DFT results

At the LAK on r²SCAN geometries level, an In atom (neighbours O at 2.09, 2.15, 2.18, 2.20, 2.25 and 2.26 Å; nearest metal Ga at 2.79 Å; 4.91 Å from the defect) at an O vacancy holding one H (charge 0; as H on metal; the missing O was bonded to 2 In and 1 Zn; nearest metals In at 1.9 Å, In at 2.3 Å, Zn at 2.4 Å, In at 3.2 Å and Zn at 3.3 Å) in amorphous InGaZnO4 with a low mass density of 5.53 g cm⁻³ (remark: a learned potential made the glass; this form is never the stable one in HSE06) shows a local s spin magnetization inside the PAW sphere of 0.002 electrons, a p-projected spin density integrated over the atomic PAW sphere of 0.000 electrons and a net spin of d character in the atom's projector augmented-wave sphere of 0.001 electrons.